Simulation summary

isolated slab with 16 metal-atom layers built from bulk P21/c Hf0.5Zr0.5O2 in the (011) orientation, bare, with alternating planes of hafnium and zirconium by r²SCAN+rVV10 (remark: not checked against measurements) → surface energy (mean of both faces) 1.89 J/m², energy relative to the bulk monoclinic (P21/c) phase 276.9 meV per cation, magnitude of the difference between its faces' vacuum levels 0.04 eV
isolated slab with 8 metal-atom layers built from bulk P21/c HfO2 in the (-101) orientation, 1 NH3 adsorbed on each surface per 35 Å² cell by r²SCAN on r²SCAN+rVV10 geometries (remark: not checked against measurements) → surface energy (mean of both faces, relative to the crystal and free NH3 at 0 K) 1.03 J/m², energy relative to the bulk monoclinic (P21/c) phase and free NH3 at 0 K 279.5 meV per cation, energy change from the bare film (per NH3 taken up, negative if favorable) -1.262 eV